Computed values

| compound | case | method | remark | result |
|---|---|---|---|---|
| gaseous ZrHCl2⁺ | singlet, cation of: dichlorohydridozirconium | ωB97X-D3(BJ) | - | zero-point energy correction 0.236 eV |
| gaseous SO2F | name: fluorodioxosulfur | ωB97M-V//ωB97X-D3(BJ) | not checked against measurements | vertical IE 11.90 eV; adiabatic IP 10.63 eV; E(neutral) − E(anion) with both at the neutral equilibrium geometry 3.05 eV; E(neutral) − E(anion) at the anion's equilibrium geometry 4.46 eV |
| gas-phase dissociative ionization e⁻ + SiMe2(nBu) → SiMe(nBu) + CH3⁺ + 2 e⁻ | - | B2GP-PLYP-D3(BJ)//ωB97X-D3(BJ) | not checked against measurements | thermodynamic threshold (T = 0 K) 12.49 eV |
| amorphous Si3N4 with 4.3 NH2 and 4.3 NH per nm² | reaction N-H* + MoCl5 → N-MoCl4* + HCl at a full inhibitor layer of benzotriazole (bound by benzotriazole + NH2* → C6H4N3* + NH3; 3.4 per nm²), less one molecule per cell,, 1.16 nm² cell, gas at 10 Pa | transition-state theory on r2SCAN+rVV10 | not checked against measurements; from a constrained structure, not a true saddle; its edge-sharing tetrahedra may be unusually reactive; one patch of a glass that a learned potential made; the products lie above the transition state; the slab has a lower form; with estimated vibrations | log10 of the net rate per site in s⁻¹ at 250 °C, ignoring competing reactions 3.7; log10 of the net rate per site in s⁻¹ at 400 °C, ignoring competing reactions 3.0; log10 of the net rate per site in s⁻¹ at 550 °C, ignoring competing reactions 2.3 |